DFT results

MgZnO2 (Pm), nitrogen dopant on an oxygen site (site 2 of 6), 1 in every 16 substituted by LDA (remark: doubtful: it includes the strain energy of another functional's geometry) => ΔE_sub 5.57 eV
(10-11) Au3In3Sb surface (R-3), t_film = 13.2 Å by r²SCAN+D3(BJ)-ATM => computed energy gap 0.00 eV
SrBPO5 (P3121), neutral H interstitial, 24-atom cell, from the pure elements by optB88-vdW (remark: doubtful: it includes the strain energy of another functional's geometry) => defect formation enthalpy ΔHf 2.88 eV
YCuS2 (P212121), (001) surface, 6.2 Å film by HSE06 => E_vac − E_CBM 3.67 eV
HfPb5O8 (P-4b2), pair in the far arrangement by PBEsol => pair interaction energy E_int (negative values indicate attraction) -0.051 eV
Ba3Zr2PbO9 (P-3m1), scandium dopant on a zirconium site, 1 in every 6 substituted by r2SCAN => unit-cell edge length a 5.978 Å, lattice parameter c 7.327 Å, average distance from the impurity site to the 6 nearest atoms 2.105 Å, relative change in mean atomic volume -0.042 %
B3Si (Imma), neutral silicon monovacancy (site 2 of 2), 32-atom supercell, B-rich conditions by r2SCAN => defect formation enthalpy ΔHf 2.89 eV
HfVS2Se2 (Cm), neutral selenium monovacancy (next to 1 Hf and 2 V), 36-atom host supercell, chemical potentials taken from the elemental phases by rVV10 => defect formation enthalpy ΔHf 0.79 eV